Calculated properties

formula, symmetry, system, method, remark, result
(100) Al2HfTi2 surface, "P4/mbm, tetragonal", t_film = 3.7 Å, r2SCAN+SOC, -, work function φ 4.1 eV
Cl2INa, "P63/mmc, hexagonal", -, MS0, doubtful: it includes the strain energy of another functional's geometry, formation enthalpy -1.1 eV/atom
(001) Li2S3Te surface, "P21/c, monoclinic", t_film = 7.7 Å, DFT (LDA), -, ionization potential (IP) 5.6 eV
S7SeSn3Ti, "Pm, monoclinic", "2D sheet, 1L", DFT (LDA), -, electron affinity 6.1 eV
(10-11) CoFe2Mn2 surface, "R-3m, rhombohedral", t_film = 8.4 Å, DFT (PBEsol), doubtful, magnetization M 0.8 μB per atom
AgBa2O6Sb, "I4/m, tetragonal", -, vdW-DF-cx, doubtful: it includes the strain energy of another functional's geometry, formation enthalpy -1.8 eV/atom
Ag2Ga2STe3, C2, "Sb substituting for Te (site 1 of 2), 1 in 12", optPBE-vdW, -, net spin magnetisation per cell 0.996 μ_B; maximum local spin moment 0.193 μ_B
Rb2LiRhBr6, P-3m1, "(10-10) surface, 12.6 Å film", DFT (r2SCAN), -, ionization potential (IP) 5.6 eV
(001) monoclinic NiTi surface, -, t_film = 18.6 Å, DFT (r2SCAN), -, γ_surf 1.9 J/m2
Co4FeSi3, "Cmmm, orthorhombic", -, DFT (LDA), doubtful, formation enthalpy -0.6 eV/atom
Nb6CP2, C2/m, "neutral Nb vacancy (14-fold site), 27-atom cell", r2SCAN-L, -, density of states N(E) averaged over approximately E_F ± 0.4 eV 0.496 states/eV per atom
(101) Ag9Cu surface, "P4/m, tetragonal", t_film = 6.8 Å, rev-vdW-DF2, doubtful: it includes the strain energy of another functional's geometry, γ_surf 1.2 J/m2
Y6RhZn, C2/m, "Ga substituting for Zn, 1 in 4", DFT (r2SCAN), -, density of states N(E) averaged over approximately E_F ± 0.4 eV 1.157 states/eV per atom
RhNi4Al5, P4/mmm, "(101) surface, 8.5 Å film", DFT (r2SCAN), -, work function φ 4.3 eV
Au10CuPd, "C2/m, monoclinic", -, PET-MAD-S 1.6 (machine-learned potential), -, volume 17 Å³ per atom
Al4InIr5, "P4/mmm, tetragonal", "In-site Tl, 1 out of 4", DFT (r2SCAN), -, unit cell dimension a 2.983 Å; unit-cell parameter c 15.92 Å; average distance from the dopant site to its 12 nearest neighbors 2.927 Å; per-atom volume change ΔV/V_0 0.419 %